TiS [P63/mmc] | PET-MAD-S 1.6 (machine-learned potential) (remark: without LO-TO splitting) | highest phonon wavenumber at q = 0 (without LO–TO splitting): 331 cm^-1
MoSiB₄ [Immm, #71] | DFT (PBEsol) | mass per unit volume: 5.381 g/cm^3 | ⟨dNN⟩: 1.924 Å | a-axis lattice constant: 2.937 Å | lattice parameter b: 5.305 Å | cell length c: 6.625 Å | average Si-site bond length (12 nearest neighbors): 2.379 Å
TiVCN [P4mm, #99] | DFT (PBEsol) | volume: 9 A^3/atom
RbCdP [P6₃/mmc, #194] | hybrid DFT (HSE06) | E_f: -0.4 eV atom⁻¹